DFT results

TiI4* dissociation to TiI3* + I* over Al-precovered, Al-terminated Al3Ti(110) (17.1 adatoms/nm²) (1.4 nm² of surface per periodic cell) was studied in rev-vdW-DF2 (remark: the saddle has no imaginary mode on a rigid slab), where its r(Ti···I) of the scissile bond in the transition structure equals 3.32 Å, its Bader charge on the adsorbate in the transition state (net) equals -1.46 e and its zero-point energy correction to the forward activation energy equals 0.00 eV.